| Formula | Space group | Method | Remark | Energy measured from that of the C2/m ordering with an unlike-pair fraction of 50% [meV/atom] |
|---|---|---|---|---|
| TiNiAl6 | C2 | BLYP | doubtful: it includes the strain energy of another functional's geometry | -22.32 |